DFT results

formula, case, functional, remark, ground-state intrinsic atomic orbital charge q_IAO of Al [e]
Al2O3 on SiO2 (both amorphous), Al atom (bonded to 4 O at 1.71 to 1.86 Å; 2.8 Å from the defect's centre; 0.7 Å into the amorphous Al2O3 from the interface) at an O vacancy (charge +2; 0.5 Å into the amorphous Al2O3 from the interface) in a stack, HSE06, one small model of the interface; includes a wider rearrangement of the stack, 1.39
"Al2O3-covered, cation-terminated In0.5Ga0.5As(001)", Al atom (bonded to 4 O at 1.75 to 1.80 Å; 2.0 Å from the defect's centre; 3.4 Å into the amorphous Al2O3 from the interface) at an O vacancy (charge +2; 1.7 Å into the amorphous Al2O3 from the interface) in a stack, HSE06, one small model of the interface; the alloy is an ordered stand-in, 1.33
4H-SiC(0001) with an overlayer of Al2O3, "Al atom (bonded to 3 O at 1.81 to 1.90 Å, 1 C at 2.01 Å and 1 F at 2.15 Å; bonded to the added F; 1.0 Å into the amorphous Al2O3 from the interface at the C face (000-1) of 4H-SiC) at a C dangling bond (backed by three Si) with added F (charge 0; 0.4 Å into the 4H-SiC from the interface at the C face (000-1) of 4H-SiC) in a stack", HSE06, one small model of the interface; includes a wider rearrangement of the stack, 1.20
Al2O3/GaN(0001), Al atom (bonded to 4 O at 1.74 to 1.80 Å; 2.5 Å from the defect's centre; 1.6 Å into the amorphous Al2O3 from the interface at the N face (000-1) of GaN) at an N vacancy (charge +3; 0.9 Å into the GaN from the interface at the N face (000-1) of GaN) in a stack, HSE06, one small model of the interface; the glass has partly ordered, 1.35